P diffusion toward the bulk at the Nb(110) surface, P at 1.6 atoms/nm², initial state the most stable surface site, final state the most stable site 2.15–4.3 Å beneath the surface / RPBE + harmonic transition-state theory on rescaled rev-vdW-DF2 geometries and vibrations (remark: not checked against measurements) / lg(k/s⁻¹) at 200 °C: -24.4 / lg(k/s⁻¹) at 300 °C: -18.0 / lg(k/s⁻¹) at 400 °C: -13.5
Cu(iPr-amd) adsorbed on Al/Cu-terminated η2-CuAl(001) (axes b < c < a), iPr-amd: N,N'-diisopropylacetamidinate / rev-vdW-DF2 / shortest copper-copper bond from adsorbate to surface: 2.39 Å / d_min(Cu–Al), adsorbate Cu to surface Al: 2.48 Å / d_min(N–Al), adsorbate N to surface Al: 1.97 Å / length of the longest C-C bond within the adsorbed species: 1.53 Å / longest C–N bond in the adsorbed species: 1.49 Å / d(Cu–N) in the adsorbate: 1.91 Å
Al in place of Hf at the 180° domain wall on (010) in polar orthorhombic (Pca21) Hf0.5Zr0.5O2, with the tetragonal pattern kept and the polar layers in register, cations ordered in planes that alternate along c, at -1% biaxial strain across the polar axis, charge -1, defect at (0, 0, 0) of the non-polar parent's cell, one defect per 53 Å² of wall / r2SCAN on r2SCAN+rVV10 geometries (remark: not checked against measurements; the wall slides freely from some places; the wall is held partway through a step, so it depends on the defects' spacing; uncorrected for its images' field, which can attract the wall) / defect-to-DW binding energy (positive means attraction): 0.352 eV
pristine (0001) facet of Co, ordered monolayer of the alcohol C10H5F17O (R-OH → RO* + ½ H2, R = 1H,1H,2H,2H-perfluorodecyl) / optB88-vdW on rev-vdW-DF2 geometries (remark: this kind of calculation missed its lab check) / most stable coverage by energy per molecule (among 2.72, 3.17 and 3.81): 3.17 molecules/nm²
4H-silicon carbide, complex formed by vanadium incorporated on the Si sublattice and As incorporated on the Si sublattice, 4H polytype, charge +1, spin 1/2, on the hexagonal site of Si and the quasi-cubic site of Si, about Cs symmetry, nucleus: C with 3 Si at 1.87 Å and 1 V at 1.97 Å, 1.97 Å from the atom with the most spin / HSE06 / ¹³C hyperfine A-tensor eigenvalue closest to zero: -14.1 MHz / ¹³C hyperfine tensor eigenvalue with the second-largest absolute value: -18.8 MHz / principal ¹³C hyperfine coupling constant of largest magnitude: -19.5 MHz / core-polarization correction to the ¹³C Fermi-contact hyperfine coupling: 2.88 MHz
rutile titanium dioxide, vanadium incorporated on the Ti sublattice, total spin moment of 0 μB in the +1 charge state and 1 μB in the 0 charge state / DD-r2SCAN (remark: depends on the cell's size; the host also self-traps holes; such barriers missed their lab check, and real ones can be far lower) / hole capture barrier Eb (classical, CCD, initial charge state q = 0): 0.16 eV / Marcus barrier for hole capture in charge state 0: 0.05 eV
nickel monoaluminide (space group Pm-3m), random distribution of Nb on the Al sublattice, 2.8 per 100 lattice sites, i.e. 6% of the Al sublattice, ferromagnetic initialization, static lattice, directionally averaged, two-current model / PBEsol + Kubo-Greenwood (remark: spin mixing could raise it) / residual resistivity ρ0: 38.5 micro-ohm cm / concentration-normalised residual resistivity of the defects: 14 μΩ cm per % of sites
monoanion [Ge(C3H2O4)2(OH)(H2O)]⁻ in water solution, octahedral, singlet, ligand bound by 4 carboxyl O; ligand, in any protonation state: malonate / ωB97M-V/SMD//B3LYP-D4 with no outer waters / IAO partial charge of Ge: 1.70 e / mean intrinsic atomic orbital charge per malonate ligand: -1.22 e / IAO charge on the hydroxide ligand: -0.49 e / intrinsic atomic orbital (IAO) charge of the aqua ligand: 0.24 e / most positive IAO partial charge among the hydrogen atoms: 0.450 e
β-Si3N4(0001) with 6.0 NH2 and 6.0 NH per nm², C atom (in a molecule with no bond to the surface; bonded to 3 H and C; one of 8 alike) of intact adsorbed Hf(NEt2)4, coverage 0.67 per nm² / HSE06 ΔSCF on r2SCAN+rVV10 geometries (remark: its lab check passed, but had no case like this) / binding energy Eb of the carbon 1s level with respect to the vacuum level of the surface without adsorbates (calibrated to one measured line): 289.18 eV
single tungsten atom on the (110) face of rhodium / r2SCAN+rVV10 (remark: this method missed its lab check on metal adatoms; the adatom is metastable, as it's lower once it enters or rearranges the surface; the slab's magnetism may be an artefact) / adatom adsorption energy E_ads (gas-phase atom as zero, negative if bound): -7.265 eV
Ru(0001) with 1 ML of H in fcc sites, C atom (in a molecule with no bond to the surface; bonded to N and 2 C) of intact adsorbed aniline, coverage 0.99 × 10¹⁴ cm⁻² / RPBE ΔSCF on r2SCAN+rVV10 geometries (remark: its lab check passed, but had no case like this; a charge-transfer final state, so the main line may lie higher) / EB(C 1s) (EF = 0, calibrated to one experimental line): 285.21 eV
gas-phase formation of WO(SiCl3)Cl3 and SiCl4 from WOCl4 and Si2Cl6 by silylation / ωB97X-D3(BJ) / W–Cl bond distance (reacting bond, first reactant): 2.28 Å / Mayer bond order of the reacting W-Cl bond in the first reactant: 1.10 / Hirshfeld atomic charge on tungsten in reactant 1: 0.69 e / reacting Si–Si bond distance in reactant 2: 2.31 Å / Mayer bond order (MBO) of the second reactant's reacting Si–Si bond: 0.90 / Si Hirshfeld charge (reaction site, second reactant): 0.24 e
pristine α-Al2O3(0001), C atom (bonded to 3 H and Si; C-Si 1.85 Å; one of 2 alike) of intact adsorbed SiMe3(OMe), coverage 0.73 × 10¹⁴ cm⁻² / HSE06 ΔSCF on r2SCAN+rVV10 geometries (remark: not checked against measurements; at best metastable, as a reacted form is lower) / ΔEB(C 1s) relative to C bonded to 3 H and Si in the free SiMe3(OMe) molecule: -0.29 eV
H interstitial near the HfO2–Si(001) interface, 0.2 Å into the Si from interface 1, the upper (001) face of Si against HfO2, bonded to 1 O at charge +1, bonded to 2 Hf at charge -1 / TASK (remark: one site in one model; one charge is only metastable; its rebonding leaves an atom further out short of a bond; its depth differs with its charge; the same calculation in HSE06 missed its lab check) / energy of the +1/0 charge transition level above the valence-band maximum of silicon: 2.41 eV / energy of the 0/-1 charge transition level above the valence-band maximum of silicon: -0.08 eV
indium gallium oxide (amorphous, 1 In per 1 Ga), O atom (bonded to 3 Ga; 1.66 Å from the defect) at interstitial H (charge -1; as a hydroxyl; nearest metals Ga at 2.4 Å, In at 2.5 Å, In at 2.6 Å, Ga at 2.6 Å and Ga at 2.8 Å) / HSE06 on r2SCAN geometries (remark: such values missed their lab check; a learned potential made the glass; it may ionize in a larger cell; metals trap two of the electrons, and in HSE06 such forms are almost never as stable as charge +1; includes a lasting rearrangement of the glass) / ¹⁷O quadrupolar coupling constant C_Q: 4.97 MHz
amorphous In-Ga-Zn-O (In:Ga:Zn = 1:3:6), Ga atom (bonded to 4 O; 3.40 Å from the defect) at an O vacancy holding one H (charge -1; as H on metal; the missing O was bonded to 2 Ga and 2 Zn; nearest metals Zn at 1.8 Å, Zn at 2.2 Å, Ga at 2.7 Å, Ga at 3.1 Å and Ga at 3.4 Å) / LAK on r2SCAN geometries (remark: such values missed their lab check; a learned potential made the glass; it may ionize in a larger cell; metals trap two of the electrons, and in HSE06 such forms are almost never as stable as charge +1) / ⁷¹Ga QCC (C_Q): -20.8 MHz
InP (F-43m) with B on 6.25% of the In sites (1.2×10²¹ cm⁻³), periodic array of neutral dopants, at the undoped r2SCAN+rVV10 lattice, no spin-orbit coupling / r2SCAN (remark: the same calculation in HSE06 missed its lab check) / calculated ΔEg on doping (host-like band edges): -0.229 eV
amorphous In-Ga-Zn oxide (In:Ga:Zn = 3:1:1), O atom (bonded to 3 In and 1 Zn; 2.66 Å from the defect) at an O vacancy holding one H (charge +1; as H on metal; the missing O was bonded to 3 In and 1 Zn; nearest metals In at 2.1 Å, In at 2.2 Å, Zn at 2.6 Å, In at 2.7 Å and Zn at 2.9 Å) / HSE06 on r2SCAN geometries (remark: such values missed their lab check; a learned potential made the glass) / ¹⁷O quadrupolar coupling constant C_Q: -1.28 MHz
GaAlAs2 (space group P-4m2) with 12.5% of the Ga atoms replaced by Zn (1.4×10²¹ cm⁻³), ordered alloy supercell, periodic charge-neutral doping, pristine r2SCAN lattice constants, SOC not included / TASK on r2SCAN geometries (remark: not checked against measurements) / calculated host Eg without dopants: 1.993 eV
non-polar Pbcn phase of HfO2 with 6.25% of the cations replaced by Sc and 1.56% of the O sites vacant for charge compensation, εxx = εyy = -1% referred to the polar phase's (001) plane, this phase's own lowest-energy orientation, one SQS realization, Hf30Sc2O63 / PBEsol (remark: not checked against measurements) / total energy difference with respect to the Pca2_1 ferroelectric film: 69.9 meV per formula unit
lone Nb atom on a free-standing 1H-MoS2 sheet, one layer thick, with Re substituting for one Mo, at the site where it adsorbs / r2SCAN+rVV10 (remark: this method missed its lab check) / magnitude of z relative to the sheet midplane: 2.78 Å
α-cristobalite SiO2(101) with 4.9 single silanols per nm², reaction O-SiH2I* + H2O2 → O-SiHI(OH)* + H2O (oxidant's insertion; following O-H* + SiH2I2 → O-SiH2I* + HI; the grafted Si is bonded to one O of the surface), 1.63 nm² cell / HSE06-D3(BJ)//r2SCAN+rVV10 (remark: not checked against measurements; other bonds change too) / overall reaction energy ΔE (isolated reactants → isolated products): -4.95 eV / net energy change for adsorption plus surface reaction, starting from separated reactants and excluding product desorption: -5.65 eV / energy change on desorption of the product molecule (adsorbed → gas): 0.70 eV
monoclinic HfO2 (space group P21/c), Si on Hf's site next to W on Hf's site, charge +2, atom: Si with 4 O at 1.64 to 1.72 Å, part of the defect / PBEsol ΔSCF on r2SCAN geometries (remark: such values missed their lab check; the frozen core may make Si's shifts 10 to 20% too large) / Si 2p core-level binding energy shift relative to substitutional Si on the Hf site in charge state 0: 0.26 eV
palladium silicide (space group P-62m), Ca diffusing by the vacancy mechanism, substitutional on the Pd site, paired with V_Pd / optB86b-vdW on r2SCAN geometries (remark: not checked against measurements; activation energies built on it missed their lab check) / in-plane migration barrier, (001) plane: 1.09 eV / upper bound on the barrier to 3D long-range migration, Em: 2.02 eV / E_saddle,max (solute hops) − E_min (solute–vacancy pair): 0.50 eV
aqueous conversion of [B(C2H3O2)2(OH)(H2O)] (tetrahedral, singlet, ligand bound by 2 carboxyl O) to [B(C2H3O2)(C2H4O2)(OH)2] (tetrahedral, singlet, ligand bound by 2 carboxyl O, protonated at carboxyl O), balanced by liquid water; ligand, in any protonation state: acetate / r2SCAN-D4/SMD//B3LYP-D4 with no outer waters (remark: not checked against measurements) / ΔG°(25 °C): -6.8 kJ/mol
gaseous Ti(NMe2)3(OSiH3), name: tris(dimethylamido)(siloxo)titanium / ωB97M-V//ωB97X-D3(BJ) / Ti 3d character of the added electron's orbital in the geometry-optimised anion: 89 % / root-mean-square orbital radius r_rms of the excess electron (relaxed anion): 1.2 Å
lone S ad-atom directly on GaN(10-10), with no layer in between / r2SCAN+rVV10 (remark: not checked against measurements) / adatom adsorption energy E_ads (gas-phase atom as zero, negative if bound): -3.304 eV
single Al adatom on 3% biaxially tensile-strained Ir(111) / PBEsol (remark: the same calculation in r2SCAN+rVV10 missed its lab check on metal adatoms) / adatom adsorption energy E_ads (gas-phase atom as zero, negative if bound): -5.041 eV
protolytic ligand substitution of InF3(g) with HN(CH3)2(g) that produces In(N(CH3)2)F2(g) and releases HF(g) / collision-limit rate theory on ωB97M-V//ωB97X-D3(BJ) (remark: this method missed its lab check on rates; no saddle was found, and the real rate may be far lower; the pair may be trapped as a complex) / upper bound on log₁₀(k∞/k_coll) at 100 °C: -4.7 / upper bound on log₁₀(k∞/k_coll) at 200 °C: -3.9 / upper bound on log₁₀(k∞/k_coll) at 300 °C: -3.4 / upper bound on log₁₀(k∞/k_coll) at 400 °C: -3.0
acid hydrolysis of the In–P bond in the InP cluster model In(OH)2(H2O)-PH2 by aqueous H3O⁺, 6 extra explicit H2O, [etchant] = 1 M, hydrolysis pathway / PBE0-D3(BJ)/SMD//B3LYP-D4 (remark: this method missed its lab check; includes the metal's uptake of water; the metal may hold too few waters) / reactant-complex free energy at 25 °C, referenced to the free reactants: -40.6 kJ/mol / Gibbs energy at 25 °C of the hydrogen-transfer transition state TS1 with respect to the infinitely separated reactants: 26.8 kJ/mol / G_INT − ΣG(isolated reactants) at 25 °C for the intact-bond intermediate with nothing new on the metal apart from water: -15.9 kJ/mol / Gibbs energy ΔG of the post-reactive complex relative to the reactants at infinite separation (25 °C): -13.9 kJ/mol
amorphous In-Ga-Zn-O (In:Ga:Zn = 5:1:3), O atom (bonded to 1 In, 1 Ga and 1 Zn; to 2 In, 1 Ga and 1 Zn without the defect; 2.79 Å from the defect) at interstitial H (charge +1; as a hydroxyl; nearest metals Ga at 2.3 Å, In at 2.5 Å, Ga at 2.8 Å, In at 2.9 Å and Zn at 3.0 Å) / LAK on r2SCAN geometries (remark: such values missed their lab check; a learned potential made the glass; includes a lasting rearrangement of the glass) / ¹⁷O quadrupolar coupling constant C_Q: 4.28 MHz
zirconium silicate (space group I4_1/amd), P incorporated on the O sublattice (P_O) / r2SCAN with HSE06 band edges (remark: this method missed its lab check) / most positive stable charge state: 7 e / q_min (lowest stable charge state): -1 e